trigonal ordered ZnSe0.5Te0.5 [P3m1] ((10-10) biaxial strain, ε_∥ = +2%, ε_⊥ = 0) was studied in Stillinger-Weber (force field), where its energy relative to the unstrained cell equals 10.46 meV/atom and its mean in-plane stress, positive in tension equals 3.110 GPa. orthorhombic Mo2W5 [Fmmm] ((100) biaxial strain, ε = +1.5%) was studied in DFT-PBE, where its longest distance from W to its first shell of neighbours equals 2.778 Å and its strain normal to the (100) plane equals -0.962 %. Within DFT (LDA), trigonal ordered TiS1.5Se0.5 [P3m1] is found to have a formation energy of -1.39 eV/atom. Within Stillinger-Weber (force field), trigonal Cd3SSeTe [P3m1] (remark: without LO-TO splitting) is found to have a highest zone-center phonon of 351 cm-1. orthorhombic Ge2HfNi [Pmc2_1] ((001) biaxial strain, ε = +1%) was studied in DFT-PBE, where its lattice constant a equals 3.159 Å, its lattice constant b equals 6.807 Å, its lattice constant c equals 6.222 Å, its density equals 9.492 g/cm³, its mean distance to the nearest neighbour equals 2.509 Å and its shortest distance from Ni to its first shell of neighbours equals 2.408 Å. orthorhombic GaIn2P3 [Imm2] was studied in PBE0@PBE, where its calculated smallest direct gap equals 2.272 eV. trigonal Ni2Pd [P-3m1] was studied in DFT-PBEsol (remark: doubtful), where its magnetic moment equals 0.53 μB/atom. Within PBE+D3(BJ), rhombohedral ordered In0.5Ga1.5O3 [R-3] (R-3 site ordering, fraction of unlike pairs = 12%) (remark: doubtful: it includes the strain energy of another functional's geometry) is found to have an energy relative to the R3 order of 3.734 meV/atom. tetragonal AlO6Pb2Ta [P4/mmm] ((001) biaxial strain, ε = +0.5%) was studied in DFT-PBEsol (remark: doubtful), where its electron effective mass equals 0.43 m_e. Within DFT-PBEsol, cubic CoCu [Pm-3m] (remark: without LO-TO splitting) is found to have a highest zone-center phonon of 281 cm-1. Within AM05, orthorhombic Pt2ScTi [Amm2] (remark: doubtful: it includes the strain energy of another functional's geometry) is found to have a formation energy of -0.97 eV/atom. Within DFT-r2SCAN, trigonal O8Si3Ti [P-3m1] (P3m1 site ordering, fraction of unlike pairs = 20%) (remark: doubtful: it includes the strain energy of another functional's geometry) is found to have a formation energy of -3.03 eV/atom. Within rigid-ion Morse (force field), MgCoO2 [Pmmm] (-2% biaxial strain in the (100) plane) is found to have a volume of 9.3 Å³/atom. Within PBE+D3(BJ)+SOC, a sheet of InS (-2.4% uniaxial strain along a shortest lattice vector) (remark: doubtful) is found to have a hole mass (harmonic mean over directions) of 3.616 m_e. monoclinic NbNi6V [C2/m] (uniaxial [001] strain of -2%) was studied in DFT-PBEsol, where its longest distance from Nb to its first shell of neighbours equals 2.566 Å and its mean transverse strain equals 0.799 %. A freestanding sheet of ordered W0.5Mo0.5SSe (in-plane strain: +0.75%, biaxial) was studied in HSE06@PBE, where its calculated band gap equals 1.93 eV. monoclinic Al4N6ScY [Cm] was studied in DFT-PBEsol, where its calculated band gap equals 2.55 eV. cubic ordered Ta0.5Nb0.5W [F-43m] (at a pressure of 6 GPa) was studied in DFT-PBEsol, where its volume equals 16.1 Å³/atom. trigonal As2Ga3P [P3m1] (uniaxial [1-100] strain of -1%) was studied in DFT-PBEsol, where its hole mass (harmonic mean over directions) equals 0.142 m_e, its energy relative to the unstrained cell equals 0.900 meV/atom and its uniaxial stress, positive in tension equals -1.227 GPa. orthorhombic FeNiO5Ti [Amm2] was studied in DFT-PBEsol, where its formation energy equals -1.76 eV/atom. rhombohedral Mn3TeO6 (manganese orthotellurate) [R3] was studied in DFT-PBE (remark: doubtful: it includes the strain energy of another functional's geometry), where its formation energy equals -1.22 eV/atom. rhombohedral ReS2Se2Ta [R3m] was studied in optB88-vdW, where its density of states within about 0.2 eV of the Fermi level equals 0.711 states/eV per atom. Within MACE-MPA-0 (machine-learned potential), rhombohedral ordered Ga0.6Al0.4Sb0.2As0.8 [R3m] is found to have an elastic constant C44 of 26.11 GPa. hexagonal ordered MoS1.5Se0.5 [P-6m2] (P-6m2 site ordering, fraction of unlike pairs = 15%) was studied in DFT-r2SCAN (remark: doubtful: it includes the strain energy of another functional's geometry), where its formation energy equals -0.90 eV/atom.